DFT results

## wurtzite AlN with Ga on 8.33% of the cation sites and Y on 8.33% of the cation sites, stress-free, one quasi-random Al40Ga4Y4N48 cell, lowest unconstrained path found for polarization reversal in 48 formula units
HSE06 on r²SCAN+rVV10 geometries results
remark: not checked against measurements
polarisation switching barrier: 74.4 meV per formula unit

## ferroelectric orthorhombic (Pca2_1) Hf₀.₅Zr₀.₅O₂ with 1.56% uncompensated oxygen vacancies (per O site), (111) film at 0% biaxial strain, one quasi-random Hf16Zr16O63 cell, uniform polarization reversal with the polar and spacer layers swapping roles
r²SCAN+rVV10 results
remark: not checked against measurements
polarisation switching barrier: 61.1 meV per formula unit
E_reversed − E_initial (dopants fixed in place): 8.3 meV per formula unit
P_s along c (ΔP/2): 54.2 μC cm⁻²
P_s (⊥ film plane): 31.7 μC cm⁻²

## Lu-substituted polar orthorhombic Hf₀.₅Zr₀.₅O₂ with Lu on 6.25% of cation sites and 1.56% of the O sites vacant to compensate it, (001) film at -2% biaxial strain, one quasi-random Hf15Zr15Lu2O63 cell, lowest unconstrained path found for polarization reversal in 32 formula units
DFT-LDA results
remark: not checked against measurements; the path passes a structure below both polar states
polarisation switching barrier: 30.9 meV per formula unit

## polar orthorhombic Hf₀.₇₅Zr₀.₂₅O₂ (space group 29) with a cation-site Ge fraction of 6.25%, stress-free, one quasi-random Hf23Zr7Ge2O64 cell, uniform polarization reversal with oxygen crossing the cation planes, through Pbcm
r²SCAN+rVV10 results
remark: not checked against measurements
polarisation switching barrier: 165.9 meV per formula unit
E_reversed − E_initial (dopants fixed in place): -0.1 meV per formula unit
P_s along c (ΔP/2): 77.3 μC cm⁻²

## polar orthorhombic (Pca21) Hf0.5Zr0.5O2 with Ba on 3.12% of the cation sites and compensating vacancies on 1.56% of the O sites, (001) film at +1% biaxial strain, one quasi-random Zr16Hf15BaO63 cell, lowest unconstrained path found for polarization reversal in 32 formula units
HSE06 on r²SCAN+rVV10 geometries results
remark: not checked against measurements; the path passes a structure below both polar states
polarisation switching barrier: 30.9 meV per formula unit

## Zn and Ge co-doped wurtzite AlN (12.5% and 12.5% of cation sites, respectively), stress-free, one quasi-random Al36Zn6Ge6N48 cell, uniform polarization reversal through the layered hexagonal structure
r²SCAN+rVV10 results
remark: not checked against measurements
polarisation switching barrier: 297.9 meV per formula unit
E_reversed − E_initial (dopants fixed in place): -3.7 meV per formula unit
P_s along c (ΔP/2): 135.7 μC cm⁻²

## Be and Hf co-doped wurtzite AlN (12.5% and 12.5% of cation sites, respectively), stress-free, one quasi-random Al36Be6Hf6N48 cell, lowest unconstrained path found for polarization reversal in 48 formula units
DFT (PBEsol) results
remark: not checked against measurements
polarisation switching barrier: 60.2 meV per formula unit

## Ca and Zr co-doped wurtzite AlN (16.7% and 16.7% of cation sites, respectively), (0001) film at +3% biaxial strain, one quasi-random Al32Ca8Zr8N48 cell, uniform polarization reversal through the layered hexagonal structure
DFT (PBEsol) results
remark: not checked against measurements
polarisation switching barrier: 114.7 meV per formula unit
E_reversed − E_initial (dopants fixed in place): -17.6 meV per formula unit
P_s along c (ΔP/2): 90.9 μC cm⁻²

## Be and Zr co-doped wurtzite AlN (8.33% and 8.33% of cation sites, respectively), stress-free, one quasi-random Al40Be4Zr4N48 cell, uniform polarization reversal through the layered hexagonal structure
DFT (PBEsol) results
remark: not checked against measurements
polarisation switching barrier: 145.4 meV per formula unit
E_reversed − E_initial (dopants fixed in place): -5.1 meV per formula unit
P_s along c (ΔP/2): 125.2 μC cm⁻²

## wurtzite Al₀.₇₅Sc₀.₂₅N doped with Zr (6.25% of cation sites), charge-compensated by cation vacancies (2.08% of cation sites), (0001) film at 0% biaxial strain, one quasi-random Al32Sc12Zr3N48 cell, uniform polarization reversal through the layered hexagonal structure
DFT-LDA results
remark: not checked against measurements
polarisation switching barrier: 156.8 meV per formula unit
E_reversed − E_initial (dopants fixed in place): 9.6 meV per formula unit
P_s along c (ΔP/2): 99.4 μC cm⁻²

## La-substituted polar orthorhombic HfO₂ with La on 6.25% of cation sites and 1.56% of the O sites vacant to compensate it, (111) film at +2% biaxial strain, one quasi-random Hf30La2O63 cell, uniform polarization reversal with oxygen crossing the cation planes, through Pbcm
r²SCAN+rVV10 results
remark: not checked against measurements
polarisation switching barrier: 160.9 meV per formula unit
E_reversed − E_initial (dopants fixed in place): 0.9 meV per formula unit
P_s along c (ΔP/2): 69.9 μC cm⁻²
P_s (⊥ film plane): 39.8 μC cm⁻²

## polar orthorhombic HfO₂ (space group 29) with a cation-site Ti fraction of 6.25%, (001) film at 0% biaxial strain, one quasi-random Hf30Ti2O64 cell, uniform polarization reversal through the tetragonal structure
r2SCAN meta-GGA results
remark: not checked against measurements
polarisation switching barrier: 68.4 meV per formula unit
E_reversed − E_initial (dopants fixed in place): 2.1 meV per formula unit
P_s along c (ΔP/2): 51.4 μC cm⁻²

## Er-substituted polar orthorhombic Hf₀.₅Zr₀.₅O₂ with Er on 6.25% of cation sites and 1.56% of the O sites vacant to compensate it, (111) film at +2% biaxial strain, one quasi-random Hf15Zr15Er2O63 cell, uniform polarization reversal with oxygen crossing the cation planes, through Pbcm
HSE06 on r²SCAN+rVV10 geometries results
remark: not checked against measurements
polarisation switching barrier: 187.6 meV per formula unit

## Mg and Hf co-doped wurtzite AlN (8.33% and 8.33% of cation sites, respectively), (0001) film at +2% biaxial strain, one quasi-random Al40Mg4Hf4N48 cell, uniform polarization reversal through the layered hexagonal structure
r²SCAN+rVV10 results
remark: not checked against measurements
polarisation switching barrier: 191.8 meV per formula unit
E_reversed − E_initial (dopants fixed in place): 1.6 meV per formula unit
P_s along c (ΔP/2): 113.1 μC cm⁻²

## w-Zn₀.₆₇Mg₀.₃₃O with 8.33% Se on the anion sublattice, stress-free, one quasi-random Zn32Mg16O44Se4 cell, lowest unconstrained path found for polarization reversal in 48 formula units
DFT-LDA results
remark: not checked against measurements
polarisation switching barrier: 52.7 meV per formula unit

## polar orthorhombic (Pca21) Hf0.5Zr0.5O2 with Sr on 3.12% of the cation sites and compensating vacancies on 1.56% of the O sites, (001) film at 0% biaxial strain, one quasi-random Zr16Hf15SrO63 cell, uniform polarization reversal through the tetragonal structure
DFT (PBEsol) results
remark: not checked against measurements
polarisation switching barrier: 55.0 meV per formula unit
E_reversed − E_initial (dopants fixed in place): 26.0 meV per formula unit
P_s along c (ΔP/2): 49.2 μC cm⁻²

## Sr and Zr co-doped wurtzite GaN (25% and 25% of cation sites, respectively), stress-free, one quasi-random Ga24Sr12Zr12N48 cell, lowest unconstrained path found for polarization reversal in 48 formula units
DFT (PBEsol) results
remark: not checked against measurements
polarisation switching barrier: 24.6 meV per formula unit

## polar orthorhombic HfO₂ (space group 29) with a cation-site Ce fraction of 6.25%, (001) film at +1% biaxial strain, one quasi-random Hf30Ce2O64 cell, uniform polarization reversal with oxygen crossing the cation planes, through Pbcm
DFT (PBEsol) results
remark: not checked against measurements
polarisation switching barrier: 169.5 meV per formula unit
E_reversed − E_initial (dopants fixed in place): -0.1 meV per formula unit
P_s along c (ΔP/2): 70.2 μC cm⁻²

## Ga-substituted polar orthorhombic Hf₀.₅Zr₀.₅O₂ with Ga on 12.5% of cation sites and 3.12% of the O sites vacant to compensate it, (001) film at -2% biaxial strain, one quasi-random Hf14Zr14Ga4O62 cell, uniform polarization reversal through the tetragonal structure
r²SCAN+rVV10 results
remark: not checked against measurements; the tetragonal structure is distorted
polarisation switching barrier: 102.3 meV per formula unit
E_reversed − E_initial (dopants fixed in place): 71.9 meV per formula unit
P_s along c (ΔP/2): 45.9 μC cm⁻²

## wurtzite ZnO with Cd on 8.33% of the cation sites, (0001) film at -1% biaxial strain, one quasi-random Zn44Cd4O48 cell, lowest unconstrained path found for polarization reversal in 48 formula units
DFT-LDA results
remark: not checked against measurements
polarisation switching barrier: 67.4 meV per formula unit

## wurtzite ZnO doped with Si (4.17% of cation sites), charge-compensated by cation vacancies (4.17% of cation sites), stress-free, one quasi-random Zn44Si2O48 cell, uniform polarization reversal through the layered hexagonal structure
DFT-LDA results
remark: not checked against measurements
polarisation switching barrier: 104.1 meV per formula unit
E_reversed − E_initial (dopants fixed in place): 0.0 meV per formula unit
P_s along c (ΔP/2): 88.4 μC cm⁻²

## Nd-substituted polar orthorhombic ZrO₂ with Nd on 6.25% of cation sites and 1.56% of the O sites vacant to compensate it, (111) film at 0% biaxial strain, one quasi-random Zr30Nd2O63 cell, uniform polarization reversal with oxygen crossing the cation planes, through Pbcm
r²SCAN+rVV10 results
remark: not checked against measurements
polarisation switching barrier: 126.1 meV per formula unit
E_reversed − E_initial (dopants fixed in place): 4.3 meV per formula unit
P_s along c (ΔP/2): 65.6 μC cm⁻²
P_s (⊥ film plane): 38.2 μC cm⁻²

## Ca and Ti co-doped wurtzite AlN (16.7% and 16.7% of cation sites, respectively), (0001) film at -3% biaxial strain, one quasi-random Al32Ca8Ti8N48 cell, uniform polarization reversal through the layered hexagonal structure
r2SCAN meta-GGA results
remark: not checked against measurements
polarisation switching barrier: 552.3 meV per formula unit
E_reversed − E_initial (dopants fixed in place): -5.6 meV per formula unit
P_s along c (ΔP/2): 133.7 μC cm⁻²

## polar orthorhombic Pca21 phase of HfO₂ codoped with nitrogen on 1.56% and hydrogen on 1.56% of the anion sites, stress-free, Hf32O62NH cell, uniform polarization reversal with oxygen crossing the cation planes, through Pbcm
r2SCAN meta-GGA results
remark: not checked against measurements
polarisation switching barrier: 174.2 meV per formula unit
E_reversed − E_initial (dopants fixed in place): 5.2 meV per formula unit
P_s along c (ΔP/2): 68.6 μC cm⁻²